With DFT (PBE), we obtain for a thin film exposing the (111) face of calcium difluoride (CaF₂) (about 13 Å thick, with Br for the outermost F) an ionization potential (IP) of 7.51 eV.

Calculations on a (110)-oriented zinc-blende carborundum surface (6.2 Å film, hydrogen-capped) with DFT (r2SCAN) yield an ionization potential (IP) of 5.35 eV.

In experiments on BaS (cubic, Fm-3m), the ionisation energy is 4.9 eV (298 K, photoelectric threshold). With hybrid DFT (HSE06), we obtain for a (110)-oriented rock-salt barium sulphide surface (Fm3̄m, cubic) (15.7 Å film) an ionization potential (IP) of 4.38 eV.

With DFT (PBE), we obtain for a (010)-oriented surface of potassium trichlorocadmate (KCdCl₃) (Pnma, orthorhombic) (8.1 Å film) an ionization potential (IP) of 7.15 eV.

With DFT (PBE), we obtain for a (100)-oriented ordered Sr₀.₅Ca₀.₅TiO₃ surface (I4̄2m, tetragonal) (8.1 Å film) an ionization potential (IP) of 6.25 eV.

Calculations on a (100) film of BaHCl (about 9 Å thick, with Ca for the outermost Ba) with DFT (PBEsol) yield an ionization potential (IP) of 5.91 eV.

With DFT (r2SCAN), we obtain for a (112̄0)-oriented AlGaScN₃ surface (P3m1, trigonal) (6.4 Å film) an ionization potential (IP) of 4.77 eV.

With rev-vdW-DF2, we obtain for a freestanding sheet of Bi₄Sb₂Te₄S₅ an ionization potential (IP) of 5.58 eV.

With AM05, we obtain for the (11-20) surface of In2GaSb3 (P3m1) (4.5 Å film) an ionization potential (IP) of 4.69 eV.

Calculations on the (11-20) surface of GaBP2 (P3m1) (3.5 Å film) with optB88-vdW yield an ionization potential (IP) of 5.54 eV.

Calculations on a (001)-oriented rutile germanium oxide surface (5.8 Å film) with DFT (PBE) yield an ionization potential (IP) of 7.99 eV.

Calculations on a (112̄0)-oriented ordered Sn₀.₂₅Si₀.₂₅Ge₀.₅ surface (R3m, rhombohedral) (6.3 Å film, hydrogen-capped) with DFT (PBE) yield an ionization potential (IP) of 4.74 eV.

Calculations on a freestanding sheet of indium(II) selenide (InSe) (R3m, rhombohedral) (3 layers) with PBE+D3(BJ) yield an ionization potential (IP) of 5.47 eV.

With DFT (LDA), we obtain for a freestanding sheet of ordered W₀.₅Mo₀.₅S₁.₇₅Se₀.₂₅ (Pm, monoclinic) (2 layers) (remark: doubtful) an ionization potential (IP) of 5.26 eV.

With DFT (PBE), we obtain for the (11-20) surface of In2PSb (P3m1) (8.9 Å film) an ionization potential (IP) of 4.93 eV.

With PBE0@PBE, we obtain for a freestanding sheet of Hf₃Se₅S (P31m, trigonal) (2 layers) an ionization potential (IP) of 6.45 eV.